{"compound": "monoclinic ZrO2", "space_group": "P21/c", "system": "Hf on Zr's site next to N on O's site, charge +2, spin 1/2, on the O site with 3 Zr at a mean 2.09 Å, about C1 symmetry, nucleus: Zr with 7 O at 2.07 to 2.31 Å, 3.15 Å from the atom with the most spin", "method": "DD-PBE0 on HSE06 geometries", "remark": "the isotropic part lacks core polarization", "axial ⁹¹Zr hyperfine coupling b (A∥ = a + 2b) [MHz]": -1.92}